Calculated properties

WVO₄ in I4₁md, (110) face, film 9.4 angstroms in thickness; OFR2 (remark: doubtful: it includes the strain energy of another functional's geometry); surface energy: 1.27 J/m²
Ti₄In₃ in P6₃/m, (101̄1) face, film 7.8 angstroms in thickness; vdW-DF3-opt1 (remark: doubtful: it includes the strain energy of another functional's geometry); surface energy: 1.62 J/m²
MgHf2S4 in C2/m, (001) surface, 11.0 Å film; PBEsol; surface energy: 1.72 J/m²
V₂Pd₅ in C2/c, (001) face, film 10.5 angstroms in thickness; SevenNet-0 (machine-learned potential); surface energy: 1.75 J/m²
ordered Hf₀.₅Ti₀.₅N in P6₃/mmc, (112̄0) face, film 4.6 angstroms in thickness; PBEsol; surface energy: 2.90 J/m²
MgZrN2 in I41/amd, (101) surface, 8.0 Å film; PET-OMAD-S (machine-learned potential); surface energy: 1.72 J/m²
Pt₃Cu₂ in P3̄m1, (101̄0) face, film 9.4 angstroms in thickness; r2SCAN; surface energy: 2.11 J/m²
AlB₂As₃ in I4̄m2, (100) face, film 7.1 angstroms in thickness; rSCAN (remark: doubtful: it includes the strain energy of another functional's geometry); surface energy: 1.00 J/m²
Ga₅Ge in Cmmm, (010) face, film 11.9 angstroms in thickness; LDA (remark: doubtful: it includes the strain energy of another functional's geometry); surface energy: 0.81 J/m²
scandium(III) sulfide in C2/c, (010) face, film 10.8 angstroms in thickness; SevenNet-0 (machine-learned potential); surface energy: 0.48 J/m²
Au₅Cu₄Ga₂ in C2/m, (100) face, film 8.5 angstroms in thickness; HSE06 (remark: doubtful: it includes the strain energy of another functional's geometry); surface energy: 1.14 J/m²
WSb₂S in C2/m, (010) face, film 7.9 angstroms in thickness; HSE06 (remark: doubtful: it includes the strain energy of another functional's geometry); surface energy: 0.95 J/m²
MnCoGe in P6₃/mmc, (112̄0) face, film 8.0 angstroms in thickness; PBEsol; surface energy: 1.96 J/m²
Cu₂CdSiS₃Se in Cm, (010) face, film 11.6 angstroms in thickness; HSE06; surface energy: 0.49 J/m²
ordered In₀.₄Ga₀.₆P₀.₄Sb₀.₆ in Cm, (010) face, film 4.2 angstroms in thickness; PBEsol; surface energy: 0.45 J/m²
Sc₂Zr₂O₇ in C2/m, (110) face, film 10.6 angstroms in thickness; r2SCAN+rVV10 (remark: doubtful: it includes the strain energy of another functional's geometry); surface energy: 1.03 J/m²
Ta₄NbW in P4/mmm, (110) face, film 6.9 angstroms in thickness; r2SCAN+SOC; surface energy: 2.67 J/m²
Zr2WVC4 in R3m, (11-20) surface, 6.3 Å film; r2SCAN+SOC (remark: doubtful: it includes the strain energy of another functional's geometry); surface energy: 2.81 J/m²
Cs₂SnHg₂Te₄ in C2/m, (100) face, film 8.1 angstroms in thickness; SevenNet-0 (machine-learned potential); surface energy: 0.12 J/m²
B19 WIr in Pmma, (110) surface, 3.5 Å film; PET-MAD-S 1.6 (machine-learned potential); surface energy: 3.40 J/m²
dicopper tin trisulfide in Fdd2, (010) face, film 5.7 angstroms in thickness; r2SCAN+SOC (remark: doubtful: it includes the strain energy of another functional's geometry); surface energy: 0.50 J/m²
InTeS in Cmcm, (100) face, film 7.8 angstroms in thickness; SevenNet-0 (machine-learned potential); surface energy: 0.37 J/m²
ZrTi₂Ru₃ in P4/mmm, (110) face, film 4.4 angstroms in thickness; r2SCAN; surface energy: 2.35 J/m²
V₃C₂ in R3̄c, (0001) face, film 9.1 angstroms in thickness; rev-vdW-DF2 (remark: doubtful: it includes the strain energy of another functional's geometry); surface energy: 3.69 J/m²